1. TaSi2 (space group P6222), Ru migration by the vacancy mechanism, on Ta's site, paired with a vacancy of Ta, rich limits set by the pure elements or spontaneous vacancies, ignoring other compounds: RPBE on r²SCAN geometries (remark: the same calculation in r2SCAN missed its lab check; an upper bound; diffusion in real samples may be far faster) activation energy for diffusion including vacancy formation in the tantalum-rich limit 8.25 eV, activation energy for diffusion including vacancy formation in the silicon-rich limit 6.92 eV
2. amorphous In-Zn oxide (In:Zn = 1:5), Zn atom (bonded to 4 O at 1.90 to 2.11 Å), defect-free, quenched sample 1: HSE06 on r²SCAN geometries (remark: such values missed their lab check; a learned potential made the glass) ⁶⁷Zn quadrupolar coupling constant C_Q -26.3 MHz
3. hydroxylated monoclinic ZrO2(-111) surface (4.5 bridging OH/nm²), surface Zr atom (bonded to 8 O; 1.9 Å below the adsorbate-free surface's top heavy atom) beside reacted SiH2Cl2 (split into SiH2 (on O) and 2 × Cl (on Zr)), adsorbed at an areal density of 0.75/nm²: PBEsol ΔSCF on r²SCAN+rVV10 geometries (remark: its lab check passed, but had no case like this; its calibration, in a metal, may not carry over; other products may be lower; less sure for a transition metal in a compound) Zr 3d5/2 core ionization energy (relative to the vacuum level of the surface with no adsorbate, calibrated using one experimental peak) 185.86 eV
4. CH2NCCH adsorbed on Ru(10-11): rev-vdW-DF2 (remark: this method missed its lab check on binding energies) adsorption Gibbs free energy ΔG_ads(T, p) at T = 200 °C and p = 10 Pa, harmonic approximation -3.13 eV, adsorption Gibbs free energy ΔG_ads(T, p) at T = 300 °C and p = 10 Pa, harmonic approximation -2.83 eV, adsorption Gibbs free energy ΔG_ads(T, p) at T = 400 °C and p = 10 Pa, harmonic approximation -2.52 eV
5. wurtzite ZnO (space group P63mc), Cu on Zn's site next to a vacancy of O, charge +1, atom: O with 4 Zn at 1.90 to 2.01 Å, 3.2 Å from the defect: PBEsol ΔSCF on r²SCAN geometries (remark: such values missed their lab check) O 1s core-electron binding energy shift (ΔCEBE) relative to the pristine lattice 0.59 eV
6. an isolated pair of neutral Br and Ta atoms, lowest electronic state found, the interaction energy over the bare nuclei's repulsion: scalar-relativistic r²SCAN (remark: not checked against measurements; lacks spin-orbit coupling, which matters here) screening function at an interatomic distance of 1.8 Å 0.000107, screening function at an interatomic distance of 2 Å -0.000105, screening function at an interatomic distance of 2.2 Å -0.000222
7. elementary step Al(CH3)3F* + * → Al(CH3)3* + F* on RuAl(100) with Al termination: rev-vdW-DF2 Al-F bond length in the transition state (breaking bond) 3.36 Å, magnitude of the imaginary vibrational wavenumber at the saddle point, slab kept rigid 73 cm^-1, transition-state net Bader charge of the adsorbate -1.25 e, zero-point energy contribution to the forward activation barrier -0.02 eV
8. gaseous BCl2(dmae), name: dichloro(2-dimethylaminoethoxy)borane: PBE0-D3(BJ)//ωB97X-D3(BJ) (remark: not checked against measurements) vertical ionization energy 9.44 eV, adiabatic IP 8.99 eV
9. MgCp2 adsorbed on amorphous HfO2 with 6.7 OH per nm², undissociated, 0.84 molecules/nm²: HSE06-D3//r²SCAN+rVV10 (remark: not checked against measurements; partly dissociated, with a bond stretched by over 18%; one small patch, and a learned potential made the glass) ΔE_ads (negative means binding) -1.85 eV
10. cubic carbon (space group Fd-3m), point defect Cl_{C}, charge -1, spin 1, about C2v symmetry, nucleus: C with 4 C at 1.53 to 1.56 Å, 2.56 Å from the atom with the most spin, mean of 4 alike: PBEsol on HSE06 geometries carbon-13 contact hyperfine coupling 9.27 MHz, anisotropic ¹³C HFC A_aniso (A∥ = A_iso + 2A_aniso) 0.63 MHz, spin density integrated over the atom's Voronoi cell 0.012 electrons
11. the reaction Mo(OH)* → Mo* + OH* on Si-terminated hexagonal MoSi2(10-11): harmonic transition-state theory on optB88-vdW//rev-vdW-DF2 (remark: the same calculation in rev-vdW-DF2 missed its lab check on barriers; the saddle has no imaginary mode on a rigid slab) log10 of the rate constant of the forward reaction in s⁻¹ at 200 °C 5.0, log10 of the rate constant of the forward reaction in s⁻¹ at 300 °C 6.2, log10 of the rate constant of the forward reaction in s⁻¹ at 400 °C 7.0, log10 of the reverse rate constant in s⁻¹ at 300 °C, per site at unit coverages 9.5
12. OH adsorbed on Mo(110) with an F precoverage of 10.7 nm⁻², in-plane cell area 1.12 nm²: RPBE//rev-vdW-DF2 (remark: the same calculation in rev-vdW-DF2 missed its lab check on clean surfaces; the layer has a lower arrangement that the search missed) ΔE_f [H2O(g)/H2(g) reference] -0.78 eV, change in adsorption energy relative to the clean surface (positive = weaker binding) 0.10 eV
13. bare Mo(110) versus bare amorphous Al2O3, initial uptake of MoF6 with no inhibitor, precursor pressure at the surface 10 Pa: transition-state theory on rev-vdW-DF2//r²SCAN+rVV10 (no better than guessing on published processes) (remark: this method missed its lab check on sticking probabilities; first steps on ideal surfaces, not a film's selectivity; one patch of a glass that a learned potential made; this approach missed its lab check on selectivity; uptake on Mo(110) may be too high; uptake on bare Al2O3 may be too high) log10 of the uptake rate on Mo(110) over that on bare Al2O3 (250 °C) 0.0, log10 of the uptake rate on Mo(110) over that on bare Al2O3 (400 °C) 0.0, log10 of the uptake rate on Mo(110) over that on bare Al2O3 (550 °C) 0.2
14. silicon, point defect O_{Si}, off-site O (O_i-vacancy-like), q = -1, total spin moment 1 μ_B: PBEsol (partly with r²SCAN force constants) + T-matrix (remark: not checked against measurements; leaves out scattering by the defect's spin or reorientation; from a small supercell, whose images affect the defect strongly; rough, as an atom is too loosely held to be harmonic; sensitive to a small gap between the defect's levels) phonon-scattering resonance frequency f_res 2.2 THz
15. amorphous SiO2 surface with an OH density of 4.1 nm⁻², reaction C2H5O* + H2 → EtOH + H* at a full inhibitor layer of ethanol (bound by EtOH + OH* → C2H5O* + H2O; 3.4 per nm²), 1.45 nm² supercell, gas pressure 10 Pa: transition-state theory on r²SCAN+rVV10 (remark: this method missed its lab check on layers' densities and losses; one patch of a glass that a learned potential made; the saddle covers only part of the step; the slab has a lower form) log₁₀ of the net reaction rate per surface site (s⁻¹) at 150 °C, side reactions ignored -23.4, log₁₀ of the net reaction rate per surface site (s⁻¹) at 250 °C, side reactions ignored -18.4, log₁₀ of the net reaction rate per surface site (s⁻¹) at 350 °C, side reactions ignored -15.0, log₁₀ of the net reaction rate per surface site (s⁻¹) at 450 °C, side reactions ignored -12.5
16. entrance-channel complex of the gas-phase In(CH3)3 + OH → In(CH2)(CH3)2 + H2O abstraction, spin doublet: ωB97M-V//ωB97X-D3(BJ) (remark: not checked against measurements) enthalpy at 298 K with respect to the infinitely separated reactants -141.1 kJ/mol